First-principles data

formula & functional & cohesive energy by diffusion Monte Carlo [eV per atom] & lab value \\
\hline
rh-indium oxide & diffusion Monte Carlo on cohesion (with LDA's fixed nodes) & 4.57 & In2O3 (cubic, Ia-3): cohesive energy = 2152 kJ/mol (atomization energy at 0 K) \\